Calculated properties

Ga₄Ni₃Co (space group I4/mmm)
functional: DFT (r2SCAN)
magnetic moment: 0.00 μB/atom

InAu₂Tb₂ (space group P4/mbm)
functional: DFT (r2SCAN)
indium 5p occupation number per atom: 2.4
occupied In 5p band centre relative to EF: -2.26 eV